DD-r2SCAN predicts that substitutional Rh on the Sn site (RhSn) in rutile SnO2 (space group P4_2/mnm) (total magnetic moment 2 μB for q = +1 and 1 μB for q = 0) (remark: such values missed their lab check) has a reorganisation energy λ for q = +1, starting at the q = 0 equilibrium geometry of 0.66 eV, a Huang–Rhys factor S for relaxation in charge state +1 from the geometry of charge state 0 of 12, an effective phonon energy ħΩ in charge state +1, along the +1/0 configuration coordinate of 48 meV, a reorganisation energy λ for q = 0, starting at the q = +1 equilibrium geometry of 0.68 eV, a Huang–Rhys factor S for relaxation in charge state 0 from the geometry of charge state +1 of 12 and an effective phonon energy ħΩ in charge state 0, along the +1/0 configuration coordinate of 49 meV.
r2SCAN predicts that substitutional Mn on the Ti site (MnTi) in anatase TiO2 (space group I4_1/amd) (total magnetic moment 2 μB for q = +1 and 3 μB for q = 0) (remark: the same atoms are lower as another defect; the spin is unsure; may be a broken-symmetry spin state; from an extrapolated curve; such values missed their lab check) has a reorganisation energy λ for q = +1, starting at the q = 0 equilibrium geometry of 0.70 eV and a Huang–Rhys factor S for relaxation in charge state +1 from the geometry of charge state 0 of 16.
r2SCAN gives interstitial Te in zinc-blende CdTe (space group F-43m) (net spin 1 μB at charge +1 and 0 μB at charge 0) (remark: such values missed their lab check) a reorganisation energy λ for q = +1, starting at the q = 0 equilibrium geometry of 0.20 eV, a Huang–Rhys factor S for relaxation in charge state +1 from the geometry of charge state 0 of 39, an effective phonon energy ħΩ in charge state +1, along the +1/0 configuration coordinate of 4 meV, a reorganisation energy λ for q = 0, starting at the q = +1 equilibrium geometry of 0.26 eV, a Huang–Rhys factor S for relaxation in charge state 0 from the geometry of charge state +1 of 44 and an effective phonon energy ħΩ in charge state 0, along the +1/0 configuration coordinate of 5 meV.
HISS gives substitutional Ba on the Zr site (BaZr) in m-ZrO2 (total magnetic moment 1 μB for q = -1 and 0 μB for q = -2) (remark: one charge is never the lowest (negative U); such values missed their lab check) a reorganisation energy λ for q = -1, starting at the q = -2 equilibrium geometry of 1.46 eV, a Huang–Rhys factor S for relaxation in charge state -1 from the geometry of charge state -2 of 46, an effective phonon energy ħΩ in charge state -1, along the -1/-2 configuration coordinate of 28 meV, a reorganisation energy λ for q = -2, starting at the q = -1 equilibrium geometry of 1.78 eV, a Huang–Rhys factor S for relaxation in charge state -2 from the geometry of charge state -1 of 59 and an effective phonon energy ħΩ in charge state -2, along the -1/-2 configuration coordinate of 27 meV.
HISS gives substitutional Sn on the Hf site (SnHf) in HfSiO4 (space group I4_1/amd) (total magnetic moment 1 μB for q = +1 and 0 μB for q = 0) (remark: from an extrapolated curve; such values missed their lab check) a reorganisation energy λ for q = +1, starting at the q = 0 equilibrium geometry of 1.37 eV and a Huang–Rhys factor S for relaxation in charge state +1 from the geometry of charge state 0 of 38.
HISS gives substitutional Rh on the Ti site (RhTi) in antiferrodistortive SrTiO3 (total magnetic moment 3 μB for q = +2 and 2 μB for q = +1) (remark: depends on the cell's size; may include a distortion of the host itself; such values missed their lab check) a reorganisation energy λ for q = +2, starting at the q = +1 equilibrium geometry of 0.82 eV, a Huang–Rhys factor S for relaxation in charge state +2 from the geometry of charge state +1 of 17, an effective phonon energy ħΩ in charge state +2, along the +2/+1 configuration coordinate of 37 meV, a reorganisation energy λ for q = +1, starting at the q = +2 equilibrium geometry of 0.91 eV, a Huang–Rhys factor S for relaxation in charge state +1 from the geometry of charge state +2 of 17 and an effective phonon energy ħΩ in charge state +1, along the +2/+1 configuration coordinate of 44 meV.
r2SCAN gives F on O's site next to Ti on Hf's site in monoclinic HfO2 (space group P21/c) (on the O site with 3 Hf neighbours at a mean 2.08 Å, net spin 1 μB at charge 0 and 2 μB at charge -1) (remark: such values missed their lab check) a reorganisation energy λ for q = 0, starting at the q = -1 equilibrium geometry of 0.82 eV, a Huang–Rhys factor S for relaxation in charge state 0 from the geometry of charge state -1 of 14, an effective phonon energy ħΩ in charge state 0, along the 0/-1 configuration coordinate of 48 meV and an effective phonon energy ħΩ in charge state -1, along the 0/-1 configuration coordinate of 43 meV.
HISS gives a substitutional S impurity neighboring a substitutional Te impurity (SSi–TeSi) in diamond cubic Si (total magnetic moment 0 μB for q = +2 and 1 μB for q = +1) (remark: such values missed their lab check) a reorganisation energy λ for q = +2, starting at the q = +1 equilibrium geometry of 0.02 eV, a Huang–Rhys factor S for relaxation in charge state +2 from the geometry of charge state +1 of 0.82, an effective phonon energy ħΩ in charge state +2, along the +2/+1 configuration coordinate of 30 meV, a reorganisation energy λ for q = +1, starting at the q = +2 equilibrium geometry of 0.02 eV, a Huang–Rhys factor S for relaxation in charge state +1 from the geometry of charge state +2 of 0.76 and an effective phonon energy ħΩ in charge state +1, along the +2/+1 configuration coordinate of 28 meV.
r2SCAN gives substitutional Ir on the Ge site (IrGe) in argutite (GeO2) (total magnetic moment 1 μB for q = 0 and 0 μB for q = -1) (remark: such values missed their lab check) a reorganisation energy λ for q = 0, starting at the q = -1 equilibrium geometry of 0.70 eV, a Huang–Rhys factor S for relaxation in charge state 0 from the geometry of charge state -1 of 8.7, an effective phonon energy ħΩ in charge state 0, along the 0/-1 configuration coordinate of 72 meV, a reorganisation energy λ for q = -1, starting at the q = 0 equilibrium geometry of 0.70 eV, a Huang–Rhys factor S for relaxation in charge state -1 from the geometry of charge state 0 of 8.7 and an effective phonon energy ħΩ in charge state -1, along the 0/-1 configuration coordinate of 73 meV.
HISS predicts that substitutional B on the Ga site neighboring a N monovacancy (BGa–VN) in wurtzite GaN (total magnetic moment 0 μB for q = +3 and 1 μB for q = +2) (remark: one charge is never the lowest (negative U); such values missed their lab check) has a reorganisation energy λ for q = +3, starting at the q = +2 equilibrium geometry of 1.07 eV, a Huang–Rhys factor S for relaxation in charge state +3 from the geometry of charge state +2 of 45, an effective phonon energy ħΩ in charge state +3, along the +3/+2 configuration coordinate of 21 meV, a reorganisation energy λ for q = +2, starting at the q = +3 equilibrium geometry of 1.10 eV, a Huang–Rhys factor S for relaxation in charge state +2 from the geometry of charge state +3 of 43 and an effective phonon energy ħΩ in charge state +2, along the +3/+2 configuration coordinate of 23 meV.
HSE06 predicts that a B interstitial defect (B_i) in α-quartz SiO2 (space group P3_221) (net spin moment: 0 μB for charge +1, 1 μB for charge 0, metastable defect configuration for charge +1) (remark: one charge is never the lowest (negative U); such values missed their lab check) has a reorganisation energy λ for q = +1, starting at the q = 0 equilibrium geometry of 1.53 eV, a Huang–Rhys factor S for relaxation in charge state +1 from the geometry of charge state 0 of 52, an effective phonon energy ħΩ in charge state +1, along the +1/0 configuration coordinate of 24 meV, a reorganisation energy λ for q = 0, starting at the q = +1 equilibrium geometry of 1.71 eV, a Huang–Rhys factor S for relaxation in charge state 0 from the geometry of charge state +1 of 52 and an effective phonon energy ħΩ in charge state 0, along the +1/0 configuration coordinate of 28 meV.
DD-r2SCAN predicts that a monovacancy neighboring a F interstitial defect (V_Ge–F_i) in diamond-cubic Ge (total magnetic moment 2 μB for q = -1 and 1 μB for q = -2) (remark: the spin is unsure; from an extrapolated curve; such values missed their lab check) has a reorganisation energy λ for q = -2, starting at the q = -1 equilibrium geometry of 0.21 eV.
DD-r2SCAN gives substitutional Ca on the Al site neighboring an Al monovacancy (CaAl–VAl) in w-AlN (total magnetic moment 1 μB for q = +1 and 0 μB for q = 0) (remark: the same atoms are lower as another defect; such values missed their lab check) a reorganisation energy λ for q = +1, starting at the q = 0 equilibrium geometry of 0.78 eV, a Huang–Rhys factor S for relaxation in charge state +1 from the geometry of charge state 0 of 13, an effective phonon energy ħΩ in charge state +1, along the +1/0 configuration coordinate of 50 meV, a reorganisation energy λ for q = 0, starting at the q = +1 equilibrium geometry of 0.90 eV, a Huang–Rhys factor S for relaxation in charge state 0 from the geometry of charge state +1 of 15 and an effective phonon energy ħΩ in charge state 0, along the +1/0 configuration coordinate of 53 meV.
HSE06 predicts that substitutional Hg on the Al site (HgAl) in α-Al2O3 (space group R-3c) (total magnetic moment 1 μB for q = -2 and 0 μB for q = -3) (remark: such values missed their lab check) has a reorganisation energy λ for q = -2, starting at the q = -3 equilibrium geometry of 1.41 eV, a Huang–Rhys factor S for relaxation in charge state -2 from the geometry of charge state -3 of 31, an effective phonon energy ħΩ in charge state -2, along the -2/-3 configuration coordinate of 38 meV, a reorganisation energy λ for q = -3, starting at the q = -2 equilibrium geometry of 1.28 eV, a Huang–Rhys factor S for relaxation in charge state -3 from the geometry of charge state -2 of 28 and an effective phonon energy ħΩ in charge state -3, along the -2/-3 configuration coordinate of 36 meV.
HSE06 gives substitutional W on the Hf site neighboring a H interstitial defect (W_Hf–H_i) in ordered Hf0.5Zr0.5O2 (space group Pc) (net spin moment: 1 μB for charge +2, 2 μB for charge +1, metastable defect configuration for charge +1) (remark: the pair isn't bound at some charges; such values missed their lab check) a reorganisation energy λ for q = +2, starting at the q = +1 equilibrium geometry of 0.93 eV, a Huang–Rhys factor S for relaxation in charge state +2 from the geometry of charge state +1 of 17, an effective phonon energy ħΩ in charge state +2, along the +2/+1 configuration coordinate of 47 meV, a reorganisation energy λ for q = +1, starting at the q = +2 equilibrium geometry of 0.94 eV, a Huang–Rhys factor S for relaxation in charge state +1 from the geometry of charge state +2 of 18 and an effective phonon energy ħΩ in charge state +1, along the +2/+1 configuration coordinate of 46 meV.
DD-r2SCAN gives substitutional C on the O site (CO) in hexagonal La2O3 (space group P-3m1) (net spin moment: 1 μB for charge +3, 2 μB for charge +2, metastable defect configuration for charge +3) (remark: one charge is never the lowest (negative U); such values missed their lab check) a reorganisation energy λ for q = +3, starting at the q = +2 equilibrium geometry of 1.25 eV, a Huang–Rhys factor S for relaxation in charge state +3 from the geometry of charge state +2 of 37, an effective phonon energy ħΩ in charge state +3, along the +3/+2 configuration coordinate of 29 meV, a reorganisation energy λ for q = +2, starting at the q = +3 equilibrium geometry of 1.23 eV, a Huang–Rhys factor S for relaxation in charge state +2 from the geometry of charge state +3 of 39 and an effective phonon energy ħΩ in charge state +2, along the +3/+2 configuration coordinate of 27 meV.
HISS gives Fe on Ga's site in zinc-blende GaAs (space group F-43m) (net spin 5 μB at charge 0 and 4 μB at charge -1) (remark: such values missed their lab check) a reorganisation energy λ for q = 0, starting at the q = -1 equilibrium geometry of 0.09 eV, a Huang–Rhys factor S for relaxation in charge state 0 from the geometry of charge state -1 of 4.0, an effective phonon energy ħΩ in charge state 0, along the 0/-1 configuration coordinate of 21 meV, a reorganisation energy λ for q = -1, starting at the q = 0 equilibrium geometry of 0.09 eV, a Huang–Rhys factor S for relaxation in charge state -1 from the geometry of charge state 0 of 4.0 and an effective phonon energy ħΩ in charge state -1, along the 0/-1 configuration coordinate of 22 meV.
HSE06 predicts that substitutional As on the Si site neighboring substitutional Cl on the C site (AsSi–ClC) in 4H-SiC (hexagonal (h) Si site and quasicubic (k) C site, spin moment 0 μB (q = +2) and 1 μB (q = +1), metastable at q = +1) (remark: such values missed their lab check) has a reorganisation energy λ for q = +2, starting at the q = +1 equilibrium geometry of 0.68 eV, a Huang–Rhys factor S for relaxation in charge state +2 from the geometry of charge state +1 of 13, an effective phonon energy ħΩ in charge state +2, along the +2/+1 configuration coordinate of 48 meV, a reorganisation energy λ for q = +1, starting at the q = +2 equilibrium geometry of 0.36 eV, a Huang–Rhys factor S for relaxation in charge state +1 from the geometry of charge state +2 of 7.4 and an effective phonon energy ħΩ in charge state +1, along the +2/+1 configuration coordinate of 40 meV.
HISS gives substitutional N on the O site neighboring a Zn monovacancy (NO–VZn) in InGaZnO4 (space group P2/m) (ordered-cation cell, O site, neighbours 2 Ga + 2 Zn, d_avg = 2.03 Å, M = 0 μB (q = -1), M = 1 μB (q = -2), metastable at q = -1) (remark: one charge is never the lowest (negative U); a lower electronic state was found; such values missed their lab check) a reorganisation energy λ for q = -1, starting at the q = -2 equilibrium geometry of 0.90 eV, a Huang–Rhys factor S for relaxation in charge state -1 from the geometry of charge state -2 of 24, an effective phonon energy ħΩ in charge state -1, along the -1/-2 configuration coordinate of 32 meV, a reorganisation energy λ for q = -2, starting at the q = -1 equilibrium geometry of 1.04 eV, a Huang–Rhys factor S for relaxation in charge state -2 from the geometry of charge state -1 of 26 and an effective phonon energy ħΩ in charge state -2, along the -1/-2 configuration coordinate of 35 meV.
HSE06 predicts that substitutional C on the O site (CO) in periclase (MgO) (total magnetic moment 0 μB for q = +4 and 1 μB for q = +3) (remark: it has rearranged away from the named sites; one charge is never the lowest (negative U); an unsure charge correction; such values missed their lab check) has a reorganisation energy λ for q = +4, starting at the q = +3 equilibrium geometry of 2.24 eV, a Huang–Rhys factor S for relaxation in charge state +4 from the geometry of charge state +3 of 30, an effective phonon energy ħΩ in charge state +4, along the +4/+3 configuration coordinate of 73 meV, a reorganisation energy λ for q = +3, starting at the q = +4 equilibrium geometry of 2.73 eV, a Huang–Rhys factor S for relaxation in charge state +3 from the geometry of charge state +4 of 52 and an effective phonon energy ħΩ in charge state +3, along the +4/+3 configuration coordinate of 49 meV.
DD-r2SCAN predicts that P on Si's site in Si2N2O (space group Cmc21) (net spin 0 μB at charge +1 and 1 μB at charge 0) (remark: one charge is never the lowest (negative U); such values missed their lab check) has a reorganisation energy λ for q = +1, starting at the q = 0 equilibrium geometry of 2.94 eV, a Huang–Rhys factor S for relaxation in charge state +1 from the geometry of charge state 0 of 53, an effective phonon energy ħΩ in charge state +1, along the +1/0 configuration coordinate of 53 meV, an effective phonon energy ħΩ in charge state 0, along the +1/0 configuration coordinate of 52 meV and a FWHM at 0 K of the luminescence from hole capture by a centre of charge 0 of 0.89 eV.
HSE06 gives substitutional S on the O site neighboring an O monovacancy (SO–VO) in monoclinic Ga2O3 (O sites with 3 Ga ligands, mean bond length 1.91 Å, and 3 Ga ligands, mean bond length 1.91 Å, net spin moment 0 μB when the charge is +2 and 1 μB when it is +1, metastable geometry at charge +2) (remark: one charge is never the lowest (negative U); such values missed their lab check) a reorganisation energy λ for q = +2, starting at the q = +1 equilibrium geometry of 1.45 eV.
r2SCAN gives a substitutional Pt impurity (PtC) in cubic diamond (C) (total magnetic moment 0 μB for q = +2 and 1 μB for q = +1) (remark: such values missed their lab check) a reorganisation energy λ for q = +2, starting at the q = +1 equilibrium geometry of 0.25 eV, a Huang–Rhys factor S for relaxation in charge state +2 from the geometry of charge state +1 of 8.2, an effective phonon energy ħΩ in charge state +2, along the +2/+1 configuration coordinate of 31 meV, a reorganisation energy λ for q = +1, starting at the q = +2 equilibrium geometry of 0.23 eV, a Huang–Rhys factor S for relaxation in charge state +1 from the geometry of charge state +2 of 7.7 and an effective phonon energy ħΩ in charge state +1, along the +2/+1 configuration coordinate of 30 meV.
DD-RSH-CAM predicts that substitutional Au on the B site (AuB) in zincblende BP (remark: unreliable, as a larger cell changes the relaxation energy greatly) has a lattice relaxation energy for hole capture by the -1 charge state of 0.10 eV and a mean phonon energy of the q → q + 1 hole-capture transition with q = -1 of 83 meV.